Ru12W [Im-3] / DFT-r2SCAN / enthalpy of formation: 0.26 eV per atom